Computed values

At the TM level, Mo$_{4}$Nb$_{3}$ (R3m) shows a density of states within about 0.2 eV of the Fermi level of 0.551 states/eV per atom.
At the DFT (PBEsol) level, Al$_{3}$In$_{2}$As$_{3}$P$_{2}$ (Imm2) (6 GPa) (remark: doubtful) shows a static dielectric constant of 11.9.
According to DFT-LDA, AlNbTaTi (F$\bar{4}$3m) has a density of states within about 0.2 eV of the Fermi level of 0.884 states/eV per atom, a mean Fermi velocity of 2.981 10⁵ m/s, a shear modulus (Hill average) of 47.75 GPa, a Young's modulus (Hill average) of 131.0 GPa, an elastic constant C11 of 208.8 GPa and an elastic constant C12 of 150.4 GPa.
At the AM05 level, Rh$_{2}$ZrSc (Fm$\bar{3}$m) shows a volume of 16.8 Å³/atom.